Simulation summary

Calculations on V4C2PS (P-6m2) with DFT (r2SCAN) yield a lowest optical-branch frequency at the BZ center (negative for an imaginary mode) of 140.3 cm^-1.
With DFT (r2SCAN), we obtain for the monoclinic ZrTiMo2C4(010) surface (C2/m) (4.6 Å thick) a mean nearest-neighbor separation of 2.054 Å, a film thickness measured between the outermost atomic centers of 3.167 Å and a shortest interatomic distance of 1.979 Å.
Calculations on a neutral Mn-on-Nb antisite in Nb6MnRh (Pm-3) (32-atom cell, from the pure elements) with r2SCAN+rVV10 (remark: doubtful: the cells may be in different spin or electronic states, so their differences needn't come from the stated change) yield a defect formation energy of -1.17 eV.
Calculations on a neutral Ga-on-Sb antisite (site 1 of 5) in Ga3Al3AsSb5 (P3m1) (36-atom cell) with hybrid DFT (HSE06) (remark: doubtful: the moment doesn't fit the electron count, so bands are partly filled on this k-mesh) yield a theoretical occupied-unoccupied gap of 0.000 eV, a net spin magnetic moment per cell of 1 μB and a maximum site-projected spin moment of 0.113 μB.
Calculations on a neutral Cd vacancy defect (next to 2 S and 2 Se) in orthorhombic Cd2Zn4S3Se3 (Pmm2) (24-atom supercell, referenced to the pure elements) with DFT (PBEsol) yield a defect formation energy of 3.41 eV.
Calculations on the monoclinic Ga2SSeTe(010) surface (Cm) (7.8 Å thick) with DFT (r2SCAN) yield an ionization potential (IP) of 5.87 eV.
With DFT (r2SCAN), we obtain for the (110) surface of Mn2Fe3Pt2Ni3 (P4mm) (5.5 Å film) (remark: not the ground state) a maximum site-projected spin moment of 4.447 μB.
Calculations on a Cl atom occupying a S lattice site (site 6 of 6) in trigonal MgPb3Sn2S6 (P3m1) (on 1 of 18 sublattice sites) with DFT (r2SCAN) (remark: doubtful: the cells may differ in a second way, such as a distortion that only some of them made, so their differences needn't come from the stated change) yield a lattice constant a of 4.060 Å, a c-axis lattice parameter of 21.14 Å, an average distance from the impurity site to the 6 nearest atoms of 3.013 Å and a volume change per atom of 2.746 %.
With DFT (PBEsol), we obtain for a Ce atom occupying a Sc lattice site in wolframite-type scandium niobate (on 1 of 4 sublattice sites) a lattice constant a of 4.921 Å, a lattice parameter b of 5.628 Å, a c-axis lattice parameter of 5.153 Å, an average distance from the impurity site to the 6 nearest atoms of 2.316 Å and a volume change per atom of 3.164 %.
Calculations on Sn substituting for Sb in RbLi2SbBr6 (R-3) (1 in 4) with DFT (r2SCAN) yield a substitution energy E_sub of -0.10 eV.
With rMS-RPBEl, we obtain for a Cu atom occupying a Ru lattice site in rhombohedral VRuCoSi3 (R3m) (on 1 of 4 sublattice sites) (remark: doubtful: it includes the strain energy of another functional's geometry) a substitution energy E_sub of 0.63 eV.
With TM, we obtain for cubic PdCu2Al (F-43m) an electronic DOS in a window of about ±0.2 eV centered on the Fermi energy of 0.328 states/eV per atom and an avg. Fermi velocity vF of 10.35 10⁵ m/s.